According to B2GP-PLYP-D3(BJ)//ωB97X-D3(BJ), WS⁻ formation by electron attachment to gas-phase WSF with loss of a neutral fluorine atom (remark: not checked against measurements; includes a large, rough spin-orbit shift; a ground state's spin is unsure; spin-contaminated) has a minimum energy thermochemically required for the reaction at 0 K of 4.56 eV.

At the r2SCAN-D4//ωB97X-D3(BJ) level, the gas-phase dissociative ionization e⁻ + PH(OMe) → PH⁺ + OCH3 + 2 e⁻ (remark: not checked against measurements) shows a minimum energy thermochemically required for the reaction at 0 K of 13.54 eV.

At the PBE0-D3(BJ)//ωB97X-D3(BJ) level, the EI fragmentation Si(NCO)<sub>3</sub> + e⁻ → [NCO]⁺ + Si(NCO)<sub>2</sub> + 2e⁻ (gas phase) (remark: not checked against measurements) shows a minimum energy thermochemically required for the reaction at 0 K of 15.13 eV.

At the B2GP-PLYP-D3(BJ)//ωB97X-D3(BJ) level, the gas-phase dissociative electron attachment e⁻ + WCl5(OiPr) → WCl5⁻ + OiPr (remark: not checked against measurements) shows a minimum energy thermochemically required for the reaction at 0 K of 0.02 eV.

At the CCSD(T)//ωB97X-D3(BJ) level, the gas-phase dissociative electron attachment e⁻ + WHF5 → WF5 + H⁻ (remark: not checked against measurements) shows a minimum energy thermochemically required for the reaction at 0 K of 1.27 eV.

According to PBE0-D3(BJ)//ωB97X-D3(BJ), the gas-phase dissociative ionization e⁻ + SiMe(OEt)2 → Si(OEt)2⁺ + CH3 + 2 e⁻ (remark: not checked against measurements) has a minimum energy thermochemically required for the reaction at 0 K of 9.99 eV.

According to r2SCAN-D4//ωB97X-D3(BJ), the gas-phase dissociative ionization e⁻ + GeCl2(thf) → GeCl2 + THF⁺ + 2 e⁻ (thf: tetrahydrofuran) (remark: not checked against measurements) has a minimum energy thermochemically required for the reaction at 0 K of 9.73 eV.

According to PBE0-D3(BJ)//ωB97X-D3(BJ), the gas-phase dissociative electron attachment e⁻ + TiCpH3 → TiCpH2 + H⁻ (remark: not checked against measurements) has a minimum energy thermochemically required for the reaction at 0 K of 1.66 eV.

At the PBE0-D3(BJ)//ωB97X-D3(BJ) level, the gas-phase reaction e + TiO(OH) → Ti(OH) + O⁺ + 2e (remark: not checked against measurements; a ground state's spin is unsure) shows a minimum energy thermochemically required for the reaction at 0 K of 20.50 eV.

According to r2SCAN-D4//ωB97X-D3(BJ), dissociative ionization of gas-phase AsHBr by electron impact to give AsH⁺ + Br + 2e⁻ (remark: not checked against measurements) has a minimum energy thermochemically required for the reaction at 0 K of 12.51 eV.

According to ωB97M-V//ωB97X-D3(BJ), the gas-phase ion-pair formation e⁻ + YEtCl2 → YEtCl⁺ (rearranged) + Cl⁻ + e⁻ (remark: not checked against measurements) has a minimum energy thermochemically required for the reaction at 0 K of 7.68 eV.

According to B2GP-PLYP-D3(BJ)//ωB97X-D3(BJ), the gas-phase dissociative ionization e⁻ + InMe(SMe) → In(SMe)⁺ + CH3 + 2 e⁻ (remark: not checked against measurements) has a minimum energy thermochemically required for the reaction at 0 K of 8.59 eV.

At the ωB97M-V//ωB97X-D3(BJ) level, the gas-phase ion-pair formation e⁻ + SiMe2(SH) → SiMe2⁺ + SH⁻ + e⁻ (remark: not checked against measurements) shows a minimum energy thermochemically required for the reaction at 0 K of 8.22 eV.

According to PBE0-D3(BJ)//ωB97X-D3(BJ), electron-impact ion-pair formation from gas-phase ScOBr giving ScBr⁺ and O⁻ (remark: not checked against measurements) has a minimum energy thermochemically required for the reaction at 0 K of 12.04 eV.

At the PBE0-D3(BJ)//ωB97X-D3(BJ) level, the gas-phase dissociative electron attachment e⁻ + BMeI2 → BI2 + CH3⁻ (remark: not checked against measurements) shows a minimum energy thermochemically required for the reaction at 0 K of 4.35 eV.

According to B2GP-PLYP-D3(BJ)//ωB97X-D3(BJ), the SnH + O⁻ channel of DEA to gaseous Sn(O)H (remark: not checked against measurements) has a minimum energy thermochemically required for the reaction at 0 K of 2.04 eV.